According to r2SCAN+SOC, Au (space group No. 166) has a density of states N(E) averaged over approximately EF ± 0.2 eV of 0.292 states/eV per atom and a mean Fermi speed of 12.84 10⁵ m/s.

According to BEEF-vdW, V3Mo2Rh (space group P4/mmm) has a density of states N(E) averaged over approximately EF ± 0.2 eV of 0.860 states/eV per atom.

At the DFT (LDA) level, a (11-20)-oriented surface of MoCrC (space group No. 156) (7.3 Å thick) shows a density of states N(E) averaged over approximately EF ± 0.2 eV of 0.945 states/eV per atom.

At the DFT (r2SCAN) level, the (101) surface of CaLa4Zn5 (space group P4/mmm) (10.8 Å film) (remark: doubtful) shows a density of states N(E) averaged over approximately EF ± 0.2 eV of 0.926 states/eV per atom.

At the r2SCAN+D3(BJ)+SOC level, a (010)-oriented surface of HfNb2Sn (space group No. 11) (5.4 Å thick) shows a density of states N(E) averaged over approximately EF ± 0.2 eV of 1.093 states/eV per atom.

According to DFT (r2SCAN), a (10-10)-oriented surface of Mg3PtAl3Ge2 (space group No. 189) (17.5 Å thick) has a density of states N(E) averaged over approximately EF ± 0.2 eV of 0.229 states/eV per atom.

According to hybrid DFT (HSE06), a (100)-oriented slab of TaWAu (approximately 8 Å thick) has a density of states N(E) averaged over approximately EF ± 0.2 eV of 0.505 states/eV per atom.

At the HISS level, a (10-10)-oriented surface of V2ZnN (space group No. 194) (7.4 Å thick) shows a density of states N(E) averaged over approximately EF ± 0.2 eV of 0.382 states/eV per atom.

According to HSE12s, the (110) surface of Sr3Cu2Ge3 (space group Cmcm) (7.9 Å film) has a density of states N(E) averaged over approximately EF ± 0.2 eV of 0.643 states/eV per atom.

According to DFT-PBEsol, Sc4ZrRh (space group No. 12) has a density of states N(E) averaged over approximately EF ± 0.2 eV of 0.963 states/eV per atom.

At the DFT-PBEsol level, a (100)-oriented surface of RhNiP (space group No. 129) (8.7 Å thick) shows a density of states N(E) averaged over approximately EF ± 0.2 eV of 0.437 states/eV per atom.

At the r2SCAN+SOC level, a (110)-oriented surface of Y2CuGa (space group No. 123) (7.3 Å thick) shows a density of states N(E) averaged over approximately EF ± 0.2 eV of 0.678 states/eV per atom.

According to DFT (r2SCAN), the (11-20) surface of TaVMoC2 (space group R3m) (4.5 Å film) has a density of states N(E) averaged over approximately EF ± 0.2 eV of 0.573 states/eV per atom.

According to DFT-PBEsol, a (100)-oriented slab of CaY2Zn2 (around 12 Å in thickness, indices relative to the ordered structure's axes, outermost Y exchanged for Er) has a density of states N(E) averaged over approximately EF ± 0.2 eV of 1.825 states/eV per atom, a spin polarization around the Fermi energy of -46.44 % and a largest local spin magnetic moment μ_spin of 2.376 μ_B.

According to hybrid DFT (HSE06), a (110)-oriented surface of Mn3Co (space group No. 225) (4.0 Å thick) has a density of states N(E) averaged over approximately EF ± 0.2 eV of 0.426 states/eV per atom, a spin polarization around the Fermi energy of -31.00 % and a largest local spin magnetic moment μ_spin of 4.305 μ_B.

According to DFT (r2SCAN), a (001)-oriented slab of Co2Ag2Cu (around 11 Å in thickness, indices relative to the ordered structure's axes, outermost Ag exchanged for In) has a density of states N(E) averaged over approximately EF ± 0.2 eV of 0.700 states/eV per atom, a spin polarization around the Fermi energy of -51.39 % and a largest local spin magnetic moment μ_spin of 1.960 μ_B.

At the DFT-PBEsol level, a (100)-oriented surface of Ag5Cu4 (space group No. 42) (7.8 Å thick) (remark: doubtful) shows a density of states N(E) averaged over approximately EF ± 0.2 eV of 0.346 states/eV per atom.

At the MS-B86bl level, TaPd2Au6 (space group No. 12) (remark: doubtful) shows a density of states N(E) averaged over approximately EF ± 0.2 eV of 0.472 states/eV per atom.

At the DFT (r2SCAN) level, the (110) surface of TaPdZn2 (space group P4/mmm) (6.1 Å film) (remark: doubtful: the k-mesh, or the interpolation on it, may be too coarse) shows a density of states N(E) averaged over approximately EF ± 0.2 eV of 0.739 states/eV per atom.

At the hybrid DFT (HSE06) level, a (110)-oriented surface of Ca4YIn5 (space group No. 123) (8.0 Å thick) (remark: doubtful) shows a density of states N(E) averaged over approximately EF ± 0.2 eV of 0.616 states/eV per atom.

At the DFT (r2SCAN) level, a (0001)-oriented surface of YZr3 (space group No. 194) (7.8 Å thick) shows a density of states N(E) averaged over approximately EF ± 0.2 eV of 1.589 states/eV per atom.

At the HSEsol level, a (010)-oriented surface of Ni2SeTe2 (space group No. 2) (10.6 Å thick) shows a density of states N(E) averaged over approximately EF ± 0.2 eV of 0.448 states/eV per atom.

At the hybrid DFT (HSE06) level, a (100)-oriented surface of SrMnSb2 (space group No. 129) (4.4 Å thick) (remark: not the ground state) shows a density of states N(E) averaged over approximately EF ± 0.2 eV of 0.188 states/eV per atom, a spin polarization around the Fermi energy of -48.64 % and a largest local spin magnetic moment μ_spin of 4.421 μ_B.

According to DFT-PBEsol, W5Ag (space group No. 65) has a density of states N(E) averaged over approximately EF ± 0.2 eV of 0.897 states/eV per atom.